initially bare amorphous HfO2, then modified (O replaced by 2 Cl: 0.8 per nm²), recoil ejection of Cl from the surface, kick along the outward normal to the Cl atom, which has 2 Cl-Hf bonds to the surface and lies 0.44 Å below the highest atom, 1.19 nm² cell at 0 K / r2SCAN+rVV10 on r2SCAN geometries (remark: not checked against measurements; a learned potential made the glass) / unrelaxed removal energy of neutral Cl (all atoms fixed) 5.90 eV